Calculated properties

orthorhombic TlO4Cl (Pnma), (001) surface, 7.5 Å film
functional: TASK
VBM depth below vacuum: 7.8 eV

Ag3AsSe4 (100) surface (Pmn21), 4.0 Å film
functional: HSE06
VBM depth below vacuum: 5.7 eV

Hg2ZnSeTe2 (Cm), (010) surface, 4.4 Å film
functional: r2SCAN
VBM depth below vacuum: 5.5 eV

CrScO4 (110) surface (I41/amd), 4.8 Å film
functional: PBEsol+SOC
VBM depth below vacuum: 5.3 eV

Ga5In3Se4S4 (Pm), 2D slab, 2 layers
functional: HISS
remark: doubtful
VBM depth below vacuum: 6.4 eV

BaMgS2 (Pnma), (100) surface, 14.3 Å film
functional: PBEsol+D3(BJ)
VBM depth below vacuum: 5.0 eV

GaIn7Se8 (R3m), 2D slab, 2 layers
functional: rev-vdW-DF2
remark: doubtful
VBM depth below vacuum: 5.8 eV

Zn3S2Se (10-10) surface (P31m), 5.8 Å film
functional: r2SCAN
VBM depth below vacuum: 6.4 eV